Computed values

When LiPd2Au9 (P-3m1) is calculated with PBEsol+DMFT, the largest lasting moment of a d shell in the paramagnet is 0.000 μB, the largest instantaneous moment of a d shell is 0.603 μB and the mass enhancement of the quasiparticles is 1.007.